DFT results

HSE06 predicts that the Fe-vacancy pair (Fe$_\text{In}$–V$_\text{In}$) in bixbyite In$_2$O$_3$ (ground-state configuration along the migration path) (remark: a rival form or path lies close; the supercell may bias an open shell's anisotropy; not checked against measurements) has a lowest of the three principal elastic dipole components, charge -3, Fermi level pinned to the VBM (positive = lattice dilation) of 1.0 eV, an elastic dipole tensor, middle principal component, q = -3, E$_F$ at VBM, positive if the defect expands the lattice of 1.5 eV and an elastic dipole tensor, max. principal value (q = -3, E$_F$ at VBM, > 0 for expansion) of 7.0 eV.

PBEsol gives interstitial Pd (Pd$_\text{i}$) in β-Ga$_2$O$_3$ (space group C2/m) (ground-state configuration along the migration path) (remark: a rival form or path lies close; not checked against measurements) a lowest of the three principal elastic dipole components, charge +2, Fermi level pinned to the VBM (positive = lattice dilation) of 7.8 eV, an elastic dipole tensor, middle principal component, q = +2, E$_F$ at VBM, positive if the defect expands the lattice of 18.6 eV and an elastic dipole tensor, max. principal value (q = +2, E$_F$ at VBM, > 0 for expansion) of 24.9 eV.

DD-r²SCAN predicts that the As-F pair (As$_\text{Si}$–F$_\text{i}$) in Si-I (energetically preferred configuration in each charge state) (remark: the pair may not be bound) has a lowest of the three principal elastic dipole components, charge +2, Fermi level pinned to the VBM (positive = lattice dilation) of 5.4 eV, an elastic dipole tensor, middle principal component, q = +2, E$_F$ at VBM, positive if the defect expands the lattice of 5.7 eV and an elastic dipole tensor, max. principal value (q = +2, E$_F$ at VBM, > 0 for expansion) of 17.9 eV.

HSE06 gives the B-vacancy pair (B$_\text{Si}$–V$_\text{Si}$) in 4H-SiC (ground-state configuration along the migration path) (remark: a rival form or path lies close; the pair may not be bound; the supercell may bias an open shell's anisotropy; not checked against measurements) a lowest of the three principal elastic dipole components, charge -2, Fermi level pinned to the VBM (positive = lattice dilation) of -9.7 eV, an elastic dipole tensor, middle principal component, q = -2, E$_F$ at VBM, positive if the defect expands the lattice of -4.8 eV and an elastic dipole tensor, max. principal value (q = -2, E$_F$ at VBM, > 0 for expansion) of -0.6 eV.

HSE06 predicts that F at the O position (F$_\text{O}$) in rutile GeO$_2$ (energetically preferred configuration in each charge state) (remark: not checked against measurements) has a lowest of the three principal elastic dipole components, charge +1, Fermi level pinned to the VBM (positive = lattice dilation) of -4.3 eV, an elastic dipole tensor, middle principal component, q = +1, E$_F$ at VBM, positive if the defect expands the lattice of 3.0 eV and an elastic dipole tensor, max. principal value (q = +1, E$_F$ at VBM, > 0 for expansion) of 9.9 eV.

DD-r²SCAN predicts that As on N's site next to B on Ga's site in wurtzite GaN (space group P63mc) (in its lowest form at each charge) (remark: not checked against measurements) has a lowest of the three principal elastic dipole components, charge +1, Fermi level pinned to the VBM (positive = lattice dilation) of 4.6 eV, an elastic dipole tensor, middle principal component, q = +1, E$_F$ at VBM, positive if the defect expands the lattice of 6.2 eV and an elastic dipole tensor, max. principal value (q = +1, E$_F$ at VBM, > 0 for expansion) of 9.1 eV.

DD-r²SCAN predicts that Hf on Si's site in β-Si3N4 (space group P63/m) (in its lowest form at each charge) (remark: not checked against measurements) has an algebraically smallest eigenvalue of P$_{ij}$, the elastic dipole tensor, in the 0 charge state (positive if the crystal expands) of 14.4 eV, a P$_2$ (q = 0), elastic dipole tensor eigenvalue with P$_1$ ≤ P$_2$ ≤ P$_3$ (positive for expansion) of 21.9 eV and a highest principal component of the elastic dipole tensor, P$_{max}$ (charge state 0, positive for expansion of the host) of 25.3 eV.

DD-r²SCAN predicts that the Al-N pair (Al$_\text{Ti}$–N$_\text{O}$) in anatase TiO$_2$ (energetically preferred configuration in each charge state) (remark: the pair may not be bound; not checked against measurements) has a lowest of the three principal elastic dipole components, charge -2, Fermi level pinned to the VBM (positive = lattice dilation) of -4.0 eV, an elastic dipole tensor, middle principal component, q = -2, E$_F$ at VBM, positive if the defect expands the lattice of 1.4 eV and an elastic dipole tensor, max. principal value (q = -2, E$_F$ at VBM, > 0 for expansion) of 5.0 eV.

r2SCAN predicts that Hg at the Al position (Hg$_\text{Al}$) in corundum (Al$_2$O$_3$) (energetically preferred configuration in each charge state) (remark: not checked against measurements) has a lowest of the three principal elastic dipole components, charge -1, Fermi level pinned to the VBM (positive = lattice dilation) of 11.8 eV, an elastic dipole tensor, middle principal component, q = -1, E$_F$ at VBM, positive if the defect expands the lattice of 29.1 eV and an elastic dipole tensor, max. principal value (q = -1, E$_F$ at VBM, > 0 for expansion) of 29.1 eV.

r2SCAN predicts that the Al-H pair (Al$_\text{Zr}$–H$_\text{i}$) in monoclinic ZrO$_2$ (energetically preferred configuration in each charge state) (remark: not checked against measurements) has an algebraically smallest eigenvalue of P$_{ij}$, the elastic dipole tensor, in the 0 charge state (positive if the crystal expands) of -11.6 eV, a P$_2$ (q = 0), elastic dipole tensor eigenvalue with P$_1$ ≤ P$_2$ ≤ P$_3$ (positive for expansion) of -3.4 eV and a highest principal component of the elastic dipole tensor, P$_{max}$ (charge state 0, positive for expansion of the host) of 2.6 eV.

HSE06 predicts that an aluminum–oxygen divacancy (V$_\text{Al}$–V$_\text{O}$) in rhombohedral perovskite LaAlO$_3$ (energetically preferred configuration in each charge state) (remark: rough, as the host's stress is far from linear; the supercell may bias an open shell's anisotropy; not checked against measurements) has a lowest of the three principal elastic dipole components, charge -2, Fermi level pinned to the VBM (positive = lattice dilation) of 1.4 eV, an elastic dipole tensor, middle principal component, q = -2, E$_F$ at VBM, positive if the defect expands the lattice of 8.7 eV and an elastic dipole tensor, max. principal value (q = -2, E$_F$ at VBM, > 0 for expansion) of 8.9 eV.

DD-r²SCAN predicts that Re on Hf's site in monoclinic HfO2 (space group P21/c) (in its lowest form at each charge) (remark: the supercell may bias an open shell's anisotropy; not checked against measurements) has a lowest of the three principal elastic dipole components, charge +1, Fermi level pinned to the VBM (positive = lattice dilation) of -10.1 eV, an elastic dipole tensor, middle principal component, q = +1, E$_F$ at VBM, positive if the defect expands the lattice of -7.4 eV and an elastic dipole tensor, max. principal value (q = +1, E$_F$ at VBM, > 0 for expansion) of -5.2 eV.